DFT results

According to PET-OMat-S (machine-learned potential), Ru4CuPt3Al8 [I4/mmm] has an elastic tensor component C44 of 108.5 GPa, a Poisson's ratio ν_H in the Hill approximation of 0.282, a v_L (polycrystal) of 5.653 km/s, a transverse wave speed c_T in a polycrystalline solid of 3.114 km/s and a Debye characteristic temperature from elastic data of 431.0 K.